Within PBEsol+D3(BJ), the InGaAsSb(11-20) surface [R3m, rhombohedral] (8.8 Å slab) is found to have a calculated direct gap E_g,dir of 0.759 eV.
Within GGA-PBEsol, the fluorite-type CoSi2(1 1 0) surface [Fm-3m, cubic] (7.5 Å slab) is found to have a nearest-neighbor distance averaged over all atoms of 2.285 Å, a geometric slab thickness excluding atomic radii of 5.689 Å and a minimum nearest-neighbour distance of 2.281 Å.
The (100) surface of Ag3Cl2Br [Immm] (8.0 Å film) was studied in PET-MAD-S 1.6+D3(BJ) (machine-learned potential), where its surface formation energy equals 0.5 J m-2.
The point defect H_{i}[0] in NiAs-type NiBi (supercell of 32 atoms) was studied in r2SCAN meta-GGA, where its largest displacement magnitude among host-lattice atoms equals 0.176 Å.
the intermetallic Mg2Zn(0 0 1) surface [C2/m, monoclinic] (14.2 Å slab) was studied in GGA-PBEsol, where its vacuum work function equals 3.5 eV.
the rutile GeO2(1 0 0) surface (6.6 Å slab) was studied in rSCAN, where its ionization potential equals 8.9 eV.
Within GGA-PBE, the CeRuPO(1 0 0) surface [P4/nmm, tetragonal] (8.0 Å slab) is found to have a spin polarisation of the electronic states near the Fermi level of 64.89 % and a largest local magnetic moment (spin contribution) of 0.570 μ_B.
Within PW91, EuS (europium sulfide) [Fm-3m, cubic] is found to have a net spin moment of 3.5 Bohr magnetons per atom. Experimentally, it has a saturation moment per atom of 3.42 μB.